Computed values

Crystal  Space group  System  Method  Remark  Result
(1 0 2) AcHg$_{6}$ surface  P4/mmm, no. 123  -  r2SCAN  perhaps lowered by a distortion  surface energy 0.5 J/m2
Ba$_{2}$PtCu  R3m, no. 160  -  Ziman's formula (on r2SCAN's electron-phonon coupling, with PBEsol's spin-orbit correction)  -  rise of the phonon-limited resistivity with temperature at 300 K in r2SCAN, with any correction for spin-orbit coupling 0.341 % per K
KZnAs  P6$_{3}$/mmc, no. 194  -  Boltzmann equation in r2SCAN+rVV10  -  ratio of the best direction's lattice thermal conductivity to the worst's at 300 K by the Boltzmann equation in r2SCAN 3.56; lattice thermal conductivity in its worst direction at 300 K by the Boltzmann equation in r2SCAN 1.62 W/(m K); mean width of the phonons, as a share of their frequency, in r2SCAN with dispersion forces at 300 K 2.1 %; mean lattice thermal conductivity at 300 K by the Boltzmann equation in r2SCAN 4.39 W/(m K)
Sn2Te3  R-3m  (0001) surface  r2SCAN+rVV10  -  work function 4.9 eV